Calculated properties

r²SCAN run on Al2Ge2S7 (Pmn21), (010) surface finished: specific surface energy = 0.2 J/m^2
r²SCAN run on Cd4GeTeS5 (100) (Cc, #9) finished: specific surface energy = 0.4 J/m^2
r²SCAN run on YHfTaB6 (11-26) (P6mm, #183) finished: specific surface energy = 2.7 J/m^2
r2SCAN+rVV10 run on Ag2HgSnTe4 (I-4), (123) surface finished: specific surface energy = 0.4 J/m^2
r²SCAN run on Al4Si3O12 (C2/m), (100) surface finished: specific surface energy = 1.0 J/m^2
r²SCAN run on ZnSn(BO3)2 (0001) (R-3, #148) finished: specific surface energy = 0.9 J/m^2
r²SCAN run on Mn4Ni3As4 (321) (P-43m, #215) finished: specific surface energy = 1.4 J/m^2
r²SCAN run on CrB-type manganese monoboride (111) finished: specific surface energy = 2.4 J/m^2
r2SCAN+rVV10 run on γ-copper(I) chloride (100) finished: specific surface energy = 0.2 J/m^2
r²SCAN run on KTeO3 (221) (Fm-3m, #225) (remark: may be polar) finished: specific surface energy = 0.5 J/m^2
r²SCAN run on NaSr2Ta3O9 (10-12) (P-3c1, #165) finished: specific surface energy = 1.4 J/m^2
r2SCAN+rVV10 run on NaSnP (10-12) (P63mc, #186) (remark: may be polar) finished: specific surface energy = 0.8 J/m^2
r²SCAN run on Ir5Sn6Bi (312) (I4mm, #107) finished: specific surface energy = 1.1 J/m^2
r2SCAN+D4 run on ZrTe2Se (001) (P21/m, #11) finished: specific surface energy = 0.1 J/m^2
r²SCAN run on Co (cobalt) (Fm-3m, #225), (111) slab finished: specific surface energy = 2.4 J/m^2 [observed: Co (Fm-3m): mean surface energy = 1.95 J/m² (solid-vapour, near melting point)]
r²SCAN run on KNiF5 (100) (P212121, #19), treated as non-magnetic finished: specific surface energy = 0.2 J/m^2
r²SCAN run on PbY4Si3O13 (P63), (0001) surface (remark: may be polar) finished: specific surface energy = 1.2 J/m^2
r²SCAN run on LiInSn2 (001) (P4/mmm, #123) finished: specific surface energy = 0.4 J/m^2
r²SCAN run on CaRhIr (101) (P4122, #91) finished: specific surface energy = 1.6 J/m^2
r²SCAN run on ZrGeSi (021) (Cmcm, #63) finished: specific surface energy = 1.2 J/m^2
r²SCAN run on OsPt7BeSi3 (01-11) (R3m, #160) finished: specific surface energy = 2.0 J/m^2
r2SCAN+U+rVV10 run on SrNiO3 (strontium nickelate) (R32, #155), (01-15) slab, treated as non-magnetic (remark: may be polar) finished: specific surface energy = 1.6 J/m^2
GGA-PBEsol run on LiSrO (110) (P4/nmm, #129) finished: specific surface energy = 0.5 J/m^2
r²SCAN run on KLuMo2O8 (potassium lutetium double molybdate) (Pbcn, #60), (021) slab finished: specific surface energy = 0.4 J/m^2
r2SCAN+rVV10 run on MoTeSe (0001) (P63mc, #186) finished: specific surface energy = 0.2 J/m^2
r²SCAN run on MgSi10C10 (10-11) (P3m1, #156) (remark: may be polar) finished: specific surface energy = 3.4 J/m^2
r²SCAN run on LiHg2 (10-13) (P6222, #180) finished: specific surface energy = 0.5 J/m^2
r2SCAN+rVV10 run on (NO)(BF4) (nitrosonium tetrafluoroborate) (Pnma, #62), (102) slab finished: specific surface energy = 0.3 J/m^2
r²SCAN run on Ni2Be2P (01-11) (P3m1, #156), treated as non-magnetic finished: specific surface energy = 1.9 J/m^2
r²SCAN run on B2O3 (boron trioxide) (Pbcn, #60), (010) slab finished: specific surface energy = 0.6 J/m^2 [observed: B2O3 (phase not stated): mean surface energy = 0.096 J/m² (solid)]
r²SCAN run on InSn2Te2Se (Imm2), (101) surface finished: specific surface energy = 0.1 J/m^2
r²SCAN run on CaPt2Al2 (101) (I4/mmm, #139) finished: specific surface energy = 1.3 J/m^2